| Compound | Case | Method | Remark | k_iz (Maxwellian, T_e = 2 eV) [m³/s] | k_iz (Maxwellian, T_e = 3 eV) [m³/s] | k_iz (Maxwellian, T_e = 5 eV) [m³/s] | k_iz (Maxwellian, T_e = 10 eV) [m³/s] |
|---|---|---|---|---|---|---|---|
| gaseous HfCp2H | name: bis(cyclopentadienyl)hydridohafnium | binary-encounter-Bethe (BEB) theory on Hartree-Fock orbitals with an ωB97M-V threshold | not checked against measurements; Hartree-Fock's electronic state may differ from DFT's | 2.3e-15 | 1.1e-14 | 5.1e-14 | 2.1e-13 |